DFT results

Sn3Ti5 in P6_3/mcm, #193, Mn replacing Ti (Mn_{Ti}) (15-fold site), 1-in-20 replacement by GGA-PBEsol -> substitution energy 1.34 eV
AgCuGaInSe4 in I-4, #82, Zn replacing In (Zn_{In}), 1-in-4 replacement by r2SCAN+D3(BJ) -> substitution energy 0.40 eV
Cu2HgGeSe2Te2 in C2, In substituting for Hg, 1 in 4 by PET-OMAD-S (machine-learned potential) -> substitution energy -0.22 eV
6H-zinc sulphide, Te replacing Zn (Te_{Zn}) (site 2 of 3), 1-in-24 replacement by SevenNet-0 (machine-learned potential) -> substitution energy 3.14 eV
NaO2Cl in C2/c, Br substituting for Cl, 1 in 6 by optB88-vdW (remark: doubtful: it includes the strain energy of another functional's geometry) -> substitution energy 0.00 eV
AgC4N3 (silver tricyanomethanide) in Ima2, #46, Br replacing Ag (Br_{Ag}), 1-in-4 replacement by HSE06 hybrid DFT (remark: doubtful: it includes the strain energy of another functional's geometry) -> substitution energy 1.64 eV
BaSr2Cu in R3m, Ca substituting for Sr (site 2 of 2), 1 in 14 by HSE06 hybrid DFT -> substitution energy 0.06 eV
Pb4SnSeTe4 in R-3m, Ge substituting for Sn, 1 in 4 by r2SCAN meta-GGA -> substitution energy 0.69 eV